Compound & Space group & Method & Remark & Lowest optical phonon at the zone centre (negative if imaginary) [cm⁻¹] \\
\hline
Ti5Rh4Pd & No. 123 & PBEsol & - & 47.12 \\
ScAg8Zn2 & No. 12 & PBEsol & - & 72.50 \\
Y2Rh3Si & No. 194 & PET-OMat-S (machine-learned potential) & - & 70.07 \\
Ag5Cu4 & Fmmm & MEAM (force field) & - & 45.04 \\
CaIrGaAl & R3m & PBEsol & - & 123.7 \\
TaNb2W2Mo & Cmmm & PET-OMat-S (machine-learned potential) & - & 55.58 \\
Y2NBi & No. 129 & MACE-MPA-0 (machine-learned potential) & - & 51.00 \\
CaTl2Br4 & No. 12 & SevenNet-0 (machine-learned potential) & - & 18.86 \\
Mg2Pd4AuBi & R-3m & PET-OMat-S (machine-learned potential) & - & 44.30 \\
Ba2AuCu & R3m & SevenNet-0 (machine-learned potential) & - & 41.16 \\
Co2PtNiAl2 & No. 99 & MACE-MPA-0 (machine-learned potential) & - & 101.5 \\
CuGaSTe & Cc & PBEsol & - & 66.43 \\
La2Pt6Zn & No. 164 & PET-MAD-S 1.6 (machine-learned potential) & - & 59.57 \\
InAl4As2Sb3 & No. 8 & SevenNet-0+D3(BJ) (machine-learned potential) & - & 43.17 \\
TaNb2CrN2 & No. 129 & MACE-MPA-0 (machine-learned potential) & - & 59.69 \\
V2Mn3CoSi2 & No. 160 & PBEsol & - & 191.0 \\
Ir6NiGa5 & No. 71 & PBEsol & - & 74.32 \\
Sc2Zn2Sn & No. 127 & PBEsol & - & 67.59 \\
Y2CoAl4Ge2 & I4/mmm & SevenNet-0 (machine-learned potential) & - & 61.92 \\
Rb3K2AgSb2 & R-3m & MACE-MPA-0 (machine-learned potential) & - & 36.22 \\
LaPtGa3 & No. 107 & MACE-MPA-0 (machine-learned potential) & - & 66.39 \\
Ru5Co3 & No. 156 & r2SCAN & doubtful & 61.72 \\
Zr2TaS6 & C2/m & rVV10 & - & 66.57 \\
KRhTe2 & No. 160 & r2SCAN & - & 88.86 \\